First-principles data

At the transition-state theory on r²SCAN+rVV10 level, the reaction O-H* + Ru(EtCp)2 → O-Ru(EtCp)* + EtCpH (Ru(EtCp)2 = bis(ethylcyclopentadienyl)ruthenium) at a full inhibitor layer of butanoic acid (bound by nPrCOOH + OH* → C4H7O2* + H2O; 0.7 per nm²) on methylated amorphous SiO2 (a model of SiOCH), with 2.8 Si-CH3 and 1.4 OH per nm² (1.45 nm² cell, gas at 10 Pa) (remark: not checked against measurements; one patch of a glass that a learned potential made; the slab may have a lower form; with estimated vibrations) shows a log10(net TOF / s⁻¹) at 150 °C, without competing reactions of -25.5, a log10(net TOF / s⁻¹) at 250 °C, without competing reactions of -19.8 and a log10(net TOF / s⁻¹) at 350 °C, without competing reactions of -15.9.

According to DD-RSH-CAM, a Mg-on-Hf substitution (MgHf) in ferroelectric orthorhombic hafnium(IV) oxide has a shortest Mg–O bond length, q = +2 of 1.94 Å, an off-center displacement of Mg (charge state +2) of 0.32 Å, a shortest Mg–O bond length, q = +1 of 1.96 Å, an off-center displacement of Mg (charge state +1) of 0.34 Å, a shortest Mg–O bond length, q = 0 of 1.96 Å and an off-center displacement of Mg (charge state 0) of 0.31 Å.

At the r²SCAN level, a Zn atom (bonded to 5 O; 2.75 Å from the defect) at interstitial H (charge -1; as H on metal; nearest metals Zn at 1.7 Å, Zn at 1.7 Å, Zn at 1.8 Å, Zn at 2.8 Å and In at 3.2 Å) in a-InZnO (In:Zn = 1:2) (remark: not checked against measurements; a learned potential made the glass; it may ionize in a larger cell; usually not the lowest form at this charge; without the cell's charged background, about 0.2 eV higher per unit of positive charge; with the core hole its sign may differ) shows a ΔE$_B$(Zn 1s, initial state) with respect to the pristine-film Zn average of -0.04 eV and an initial-state Zn 1s core-level shift (CLS) from the same atom's binding energy in the pristine structure of -0.03 eV.

According to RPBE, Al_4/NH-TiN(111) (full NH layer on the next N sites) (lowest form found, unreacted with the surface) (remark: the same calculation in r2SCAN+rVV10 missed its lab check; an idealized termination) has an E$_b$ = [n E$_{adatom}$/slab − E$_{cluster}$/slab − (n − 1) E$_{slab}$]/n of -0.11 eV, an E_(N−1) + E$_1$ − E$_N$ (adsorbed clusters and isolated adatom) of 0.13 eV, an excess energy per atom relative to the bulk metal of 0.44 eV, a per-atom atomisation energy of the adsorbed cluster into gas-phase atoms, leaving the clean slab of 2.72 eV and a fragmentation energy, N → 2 + 2 atoms, both fragments adsorbed of 0.05 eV.

According to r²SCAN, a Zn atom (neighbours O at 1.97, 1.98, 2.16 and 2.33 Å; H at 1.68 Å; nearest metal Zn at 2.85 Å; 1.68 Å from the defect) at interstitial H (charge -1; as H on metal; nearest metals Zn at 1.7 Å, Zn at 1.9 Å, Zn at 2.1 Å, Ga at 2.7 Å and Zn at 2.7 Å) in amorphous InGaZnO4 of low density (5.53 g/cm³) (remark: not checked against measurements; a learned potential made the glass; usually not the lowest form at this charge; without the cell's charged background, about 0.2 eV higher per unit of positive charge; with the core hole its sign may differ) has a ΔE$_B$(Zn 1s, initial state) with respect to the pristine-film Zn average of 0.03 eV and an initial-state Zn 1s core-level shift (CLS) from the same atom's binding energy in the pristine structure of -0.38 eV.

At the optB88-vdW//r²SCAN+rVV10 level, the reaction SiMe3Cl → C3H8ClSi* + H* (by C-H scission; SiMe3Cl = chlorotrimethylsilane) on pristine Cu(111) (0.88 nm² cell) (remark: not checked against measurements) shows a reaction energy to the adsorbed products relative to the separated reactants (annealed surface) of 0.22 eV.

At the r²SCAN level, a C–H defect pair (C$_{\mathrm{N}}$–H$_{\mathrm{i}}$) in β-trisilicon tetranitride in P6$_3$/m (in its lowest form at each charge) (remark: the pair may not be bound; its two charges lie on unlike sites or axes; one charge would lose its carrier to a band; not checked against measurements) shows a transition level (2+/0) above E$_v$ of -0.61 eV, a pressure coefficient of the (+2/0) charge transition level with respect to the valence band edge of -1 meV/GPa and a d[E$_C$ − ε(+2/0)]/dP of 15 meV/GPa.

According to r²SCAN, a free-standing wire, 1.27 nm across and running along [111], of cubic aluminium in Fm$\bar{3}$m (55 atoms per repeat) has a g(E$_F$), electronic density of states per atom at the Fermi level of 0.395 states/(eV atom).

According to r²SCAN+rVV10, the etch step (*Si)2(*SiH)SiH + HCl(g) → (*Si)2SiHCl + *SiH2 (HCl breaking the Si-Si dimer bond; doped with P; P in place of a subsurface Si, two bonds from the site) on Si(100)-(2×1), with one H on each dimer atom (1.18 nm² cell) (remark: its k-points omit Γ, so the gap may be too wide) has a calculated electronic band gap of the thin slab in the transition structure, with surface states included of 0.76 eV.

At the r²SCAN+rVV10 level, the polar Pca2₁ phase of ZrO$_2$ with 6.25 cat.% Al and compensating vacancies on 1.56% of O sites ((111) film at -1% biaxial strain, one quasi-random Zr30Al2O63 cell, single domain, axis 1 the long one and 3 along the polarization as counted from fluorite) (remark: not checked against measurements; the polar phase is strongly distorted) shows an elastic stiffness coefficient c11 (Voigt notation) of 340 GPa, an elastic stiffness coefficient c22 (Voigt notation) of 393 GPa, an elastic stiffness coefficient c33 (Voigt notation) of 397 GPa, an elastic stiffness coefficient c23 (Voigt notation) of 134 GPa, an elastic stiffness coefficient c13 (Voigt notation) of 118 GPa and an elastic stiffness coefficient c12 (Voigt notation) of 141 GPa.

At the r²SCAN level, an In atom (bonded to 6 O; 3.70 Å from the defect) at an O vacancy (charge 0; the missing O was bonded to 2 In, 1 Ga and 1 Zn; nearest metals Zn at 1.7 Å, Ga at 1.7 Å, In at 2.6 Å, In at 3.0 Å and In at 3.7 Å) in amorphous 3:2:1 indium-gallium-zinc oxide (remark: such values missed their lab check, which had only other elements; a learned potential made the glass) shows a ¹¹⁵In NMR quadrupolar coupling parameter C_Q of 197 MHz and an asymmetry parameter of the nuclear quadrupole interaction of 0.48.

At the optB88-vdW//rev-vdW-DF2 level, SiF$_3$(ads) → SiF$_2$(ads) + F(ads) on Si-terminated tetragonal WSi$_2$(112) (remark: not checked against measurements) shows a ΔE of reaction with adsorbates at infinite separation of -0.01 eV.

According to HSE06, interstitial Li (Li$_{\mathrm{i}}$) in θ-aluminum(III) oxide in C2/m (in the lowest form on its migration path) (remark: not checked against measurements) has a V$_{rel}$ (q = +1, E$_F$ = VBM) of 6.2 Å³ and a defect relaxation volume in charge state +1 at E$_F$ = E$_{CBM}$ of 13.4 Å³.

At the rev-vdW-DF2 level, CHCCHCHC(ads) on TiSi$_2$(021) (C49 structure, Si termination, a < c < b) (remark: this method missed its lab check) shows a formation energy (reference species: CH$_4$(g), H$_2$(g)) of 5.49 eV.

At the ωB97M-V//ωB97X-D3(BJ) level, the gas-phase dissociative electron attachment e⁻ + GaHCl → GaCl + H⁻ (remark: not checked against measurements) shows a thermodynamic threshold (T = 0 K) of 0.15 eV.

According to HSE06, interstitial Cu in zinc-blende SiGe in F-43m (an ordered alloy, charge 0, spin 1/2, about Td symmetry, nucleus: Si with 4 Ge at 2.40 Å, 7.21 Å from the atom with the most spin, mean of 4 alike) (remark: probably depends on the cell's size) has an atomic spin population (Voronoi partitioning) of 0.003 electrons and a s-orbital spin population in the atom's PAW sphere of 0.001 electrons.

According to PBEsol on r²SCAN geometries, an extra Rh atom in amorphous Ta40W35Si25 (relaxed from the largest voids, mean over sites) (remark: the same calculation in r2SCAN missed its lab check; a learned potential made the glass; other atoms move most in some hops; the glass settled further at some sites; single hops understate the barrier to diffusion) has a lowest hopping barrier (single jump) of 1.28 eV and a saddle-point solution energy of the lowest-barrier hop vs. bulk Rh of 0.80 eV.

According to r²SCAN+rVV10, wurtzite Al0.67Sc0.33N with Zn on 6.25% of the cation sites and compensating vacancies on 2.08% of the N sites (stress-free, one quasi-random Al29Sc16Zn3N47 cell, single domain) has an e33^clamped-ion of -0.49 C/m², a piezoelectric tensor component e33, internal-displacement contribution of 3.01 C/m² and a clamped-ion elastic stiffness C33 of 354 GPa.

According to ωB97M-V/C-PCM//B3LYP-D4 with no outer waters, the displacement of H$_2$O from [Ru(C$_3$H$_4$N$_2$)(H$_2$O)$_5$]³⁺ by C$_3$H$_4$N$_2$ to form [Ru(C$_3$H$_4$N$_2$)$_2$(H$_2$O)$_4$]³⁺ in aqueous solution (ligand, in any protonation state: imidazole) (remark: the same calculation in ωB97M-V/SMD missed its lab check) has a base-10 logarithm of the binding constant K at 25 °C of 13.8.

At the r²SCAN on r²SCAN+rVV10 geometries level, a freestanding Hf$_{0.5}$Zr$_{0.5}$O$_2$ membrane with (110) faces and 6 cation layers, derived from the tetragonal P42/nmc polymorph (indexed on a 3.6 × 3.6 × 5.2 Å cell, Hf and Zr in alternate planes, with 2 HCl taken up on each face per 26 Å² cell) (remark: not checked against measurements; it may have no barrier to the lower form; sensitive to the arrangement of H; only metastable) shows an unsigned vacuum potential jump ΔV$_{vac}$ between opposite faces of 0.01 eV.

At the ωB97M-V//ωB97X-D3(BJ) level, the gas-phase oxidative addition Rh(hfac)(CO) + NH3 → RhH(hfac)(NH2)(CO) (hfac: hexafluoroacetylacetonate) (remark: this method missed its lab check on transition metals' reaction enthalpies) shows a 298 K reaction enthalpy of -31.4 kJ mol⁻¹, a reaction Gibbs free energy (T = 100 °C, p = 1 bar) of 26.5 kJ mol⁻¹, a reaction Gibbs free energy (T = 200 °C, p = 1 bar) of 42.1 kJ mol⁻¹, a reaction Gibbs free energy (T = 300 °C, p = 1 bar) of 57.4 kJ mol⁻¹ and a reaction Gibbs free energy (T = 400 °C, p = 1 bar) of 72.6 kJ mol⁻¹.

At the DLPNO-CCSD(T)/CBS//B3LYP-D4 plus ωB97M-V/SMD solvation level, HF-assisted hydrolysis of the Si–N bond in the silicon nitride cluster model SiF$_3$-NHSiH$_3$ in aqueous solution (3 further explicit waters, etchant at 1 mol/L, associative path) (remark: this method missed its lab check; the change with temperature is unreliable; another path, with a much lower barrier, may be taken instead; rough, as its top isn't a saddle; ωB97M-V's Si-N barriers are far below those from measured etch rates) shows a log10 of the per-bond transition state theory rate in s⁻¹ at 80 °C in 1 M etchant of 5.4.

According to r²SCAN, layered hexagonal Al$_{0.75}$Sc$_{0.25}$N doped with 8.33 cat% Y, held flat (clamped to the wurtzite phase's (0001) plane at +3% biaxial strain, one quasi-random Al32Sc12Y4N48 cell) (remark: not checked against measurements) has an a of 3.385 Å and a cell length c of 4.440 Å.

According to harmonic transition-state theory on RPBE//rev-vdW-DF2, the dissociation of adsorbed Al(CH$_3$CH(CH$_2$)CH$_3$)2Br into adsorbed Al(CH$_3$CH(CH$_2$)CH$_3$)2 and Br on Al-terminated Al$_3$Ta(110) has a log10 of the forward rate constant in s⁻¹ at 200 °C of 11.7, a log10 of the forward rate constant in s⁻¹ at 300 °C of 11.9, a log10 of the forward rate constant in s⁻¹ at 400 °C of 12.0, a log10 k$_b$ (s⁻¹ per site, unit coverages) at 300 °C of 11.7 and a log10 of the probability of reaction per surface impingement from the gas at 300 °C of -5.9.

According to LAK, O on N's site in a stack of monoclinic ZrO2(010) between TiN(001) electrodes (in the electrode's outer plane at interface 1, at a site bonded to 5 Ti, 9.2×10¹³ per cm²) (remark: one site in one model) has a Bader charge of the O atom of -1.43 e.

At the HISS level, interstitial H in amorphous In-Ga-Zn oxide (In:Ga:Zn = 4:1:1) (remark: a learned potential made the glass; the activation energy is too high, to judge by measurements) shows a spread (σ) between samples of the long-range migration energy barrier from the most stable site, charge +1 of 0.28 eV.

According to ωB97M-V/SMD//B3LYP-D4, Si–N bond rupture upon HF attack on the silicon nitride model compound Si(NH$_2$)$_2$F-NHSiH$_3$ in aqueous media (4 further explicit waters, etchant at 1 mol/L, associative path) (remark: this method missed its lab check) has an electronic energy of the reactant complex relative to the isolated reactants of -50.4 kJ mol⁻¹, an electronic energy ΔE of the first TS (formation of the silicon-fluorine bond) with the isolated reactants as zero of -43.9 kJ mol⁻¹, an electronic energy of adduct IM1 with respect to the separated reactants of -129.6 kJ mol⁻¹, an electronic energy of TS2 (Si–O bond formation) relative to separated reactants of -71.1 kJ mol⁻¹, a ΔE$_{elec}$ of INT2 (adduct) vs. separated reactants of -79.3 kJ mol⁻¹ and an E$_{rel}$ of TS3 (2 H transfers, electronic energy, zero at isolated reactants) of -70.5 kJ mol⁻¹.

According to RPBE//rev-vdW-DF2, the reaction Ru(cyclo[C(CH2CH3)CCHCHCH])(dmpd)* → Ru(dmpd)* + cyclo[C(CH2CH3)CCHCHCH]* on Ru(10-15) (dmpd: 2,4-dimethylpentadienyl) has an E$_a$ from the adsorbed reactant of 0.44 eV.

According to harmonic transition-state theory on r²SCAN+rVV10//rev-vdW-DF2, the reaction CH2NH2* → CH2* + NH2* on Mo/N-terminated β-Mo2N(001) (remark: the same calculation in rev-vdW-DF2 missed its lab check on barriers; the program warned about an electronic state) has a log10 of the forward rate constant in s⁻¹ at 200 °C of 0.9, a log10 of the forward rate constant in s⁻¹ at 300 °C of 3.1, a log10 of the forward rate constant in s⁻¹ at 400 °C of 4.6 and a log10 k$_b$ (s⁻¹ per site, unit coverages) at 300 °C of -3.6.

At the r²SCAN-D4//ωB97X-D3(BJ) level, the gas-phase dissociative electron attachment e⁻ + GaMe3(CO) → GaMe3⁻ + CO (remark: not checked against measurements) shows a thermodynamic threshold (T = 0 K) of 0.24 eV.

According to r²SCAN-D4/SMD//B3LYP-D4 with no outer waters and a literature proton hydration energy, the aqueous half-reaction [NiCl2(H2O)4]⁺ + e⁻ ⇌ [NiCl2(H2O)4] (remark: the same calculation in ωB97M-V/SMD missed its lab check; the method's mean absolute error on like measurements is 0.26 V; spin-contaminated) has a standard reduction potential vs. SHE of 1.95 V.

At the detailed balance with unit sticking on optB88-vdW//rev-vdW-DF2 level, cyclo[CH$_2$CH$_2$CH$_2$CHCH]/IrSi(011), Si-terminated (axes b < a < c) (remark: the same calculation in rev-vdW-DF2 missed its lab check on binding energies) shows a log10(k$_{des}$/s⁻¹) at 200 °C of 5.6, a log10(k$_{des}$/s⁻¹) at 300 °C of 7.8 and a log10(k$_{des}$/s⁻¹) at 400 °C of 9.3.